Calculated properties

formula & symmetry & theory & remark & enthalpy of mixing ΔH$_{mix}$ from the R$\bar{3}$c end members Ba$_4$HfO$_6$ and Ba$_4$ZrO$_6$ [meV/atom] \\
\hline
Ba$_8$HfO$_{12}$Zr & R$\bar{3}$ & PW91 & doubtful: it includes the strain energy of another functional's geometry & -0.011 \\